Simulation summary

## a free-standing (001) film of 2 cation layers cut from anatase (I41/amd) TiO2, bare
PBEsol on r2SCAN+rVV10 geometries results
remark: not checked against measurements; these methods wrongly put other TiO2 phases below rutile
E − E<sub>bulk</sub>(rutile, P42/mnm): 885.9 meV per cation
bulk energy difference ΔE (parent crystal minus P42/mnm rutile): -63.4 meV per cation